- LiCa₇Ge₃H₃ in Pnma: r2SCAN energy separation between the two highest valence bands 0.00 eV
- HgInAlTe₂Se₂ in P1: r2SCAN+rVV10 energy separation between the two highest valence bands 0.17 eV